Within HSE06 on r²SCAN geometries, an In atom (bonded to 5 O at 2.06 to 2.20 Å) in amorphous In2O3 (defect-free, quenched sample 3) (remark: such values missed their lab check, which had only other elements; a learned potential made the glass; the sign means little, as η is near 1) is found to have a ¹¹⁵In quadrupolar coupling constant C_Q of 153 MHz.
A Mo-on-Ge substitution in orthorhombic germanium selenide was studied in DFT-HSE06 (remark: this charge state isn't settled), where its nearest-neighbour Mo–Se distance, charge state +1 equals 2.54 Å, its magnitude of the Mo displacement from its lattice site for defect charge +1 equals 0.81 Å, its nearest-neighbour Mo–Se distance, charge state 0 equals 2.58 Å, its magnitude of the Mo displacement from its lattice site for defect charge 0 equals 0.93 Å, its nearest-neighbour Mo–Ge distance, charge state -1 equals 2.50 Å and its magnitude of the Mo displacement from its lattice site for defect charge -1 equals 0.96 Å.
Interstitial H in 2H-tungsten disulfide (2H polytype, at the measured lattice, charge -1, Cs symmetry, local vibrational mode: the 3rd highest of 4, a bend or wag of H across its bond to S) was studied in DFT-r2SCAN, where its KE(defect H)/KE(mode) equals 0.97, its mode kinetic energy fraction on S at 1.48 Å from the defect's H equals 0.02 and its angle between the c axis and the displacement of the defect H atom equals 87 °.
Within r²SCAN+rVV10, W(110) with adsorbed SiH₃Cl and no other surface species or termination layer (0.88 intact molecules per nm²) (remark: at best metastable, as a reacted form is lower in r2SCAN+rVV10) is found to have a Bader charge on the adsorbate (net, positive for electron loss) of -0.77 e and a change in work function on adsorption (ΔΦ) of 0.01 eV.
Rh(111)-supported Cu4 cluster (minimum-energy piled-up or vertical arrangement) was studied in DFT-PBEsol, where its closest Cu···Cu contact within the cluster equals 2.36 Å, its distance to the nearest surface Rh atom equals 2.52 Å, its net Bader charge of the cluster equals 0.39 e, its cluster net spin magnetic moment from Hirshfeld analysis equals 0.0 μ_B and its E_adh, frozen free-cluster reference (positive = bound) equals 7.93 eV.
Within HSE06 (relaxed in HSE06), a peroxide O-O dimer (self-trapped holes, defect charge +2) in amorphous In-Ga-O (3:1 In:Ga) (on atoms up to a few Å from a valence-band-edge O atom initially bound to In (2.05 Å), In (2.14 Å) and In (2.19 Å)) (remark: a learned potential made the glass; not checked against measurements, and a related check on crystals missed; one site in one model) is found to have a charge-state transition level (2+/0) under the CBM of 1.06 eV and a charge-state transition level (2+/0) referenced to the VBM of 1.17 eV.
Within r²SCAN+rVV10, an inhibitor layer of pyridine (bound by pyridine → pyridine*) on hydroxylated monoclinic ZrO2(-111), with 4.5 bridging OH per nm² (1.33 nm² cell) (remark: this method missed its lab check on layers' densities and losses; this layer may not form) is found to have a reaction energy per additional molecule on increasing the coverage from 0 to 0.8 nm⁻² of -1.19 eV, a reaction energy per additional molecule on increasing the coverage from 0.8 to 1.5 nm⁻² of -1.25 eV, a reaction energy per additional molecule on increasing the coverage from 1.5 to 2.3 nm⁻² of -1.22 eV, a reaction energy per additional molecule on increasing the coverage from 2.3 to 3 nm⁻² of -1.21 eV, a reaction energy per additional molecule on increasing the coverage from 3 to 3.8 nm⁻² of -1.08 eV and a reaction energy per additional molecule on increasing the coverage from 3.8 to 4.5 nm⁻² of -0.65 eV.
monoclinic (P21/c) ZrO2 with Be on 3.12% of the cation sites and compensating vacancies on 1.56% of the O sites (stress-free, one quasi-random Zr31BeO63 cell) was studied in DFT (LDA) (remark: not checked against measurements), where its shortest pseudocubic lattice parameter equals 5.077 Å, its intermediate edge length of the pseudocubic cell equals 5.173 Å and its largest pseudocubic lattice parameter equals 5.249 Å.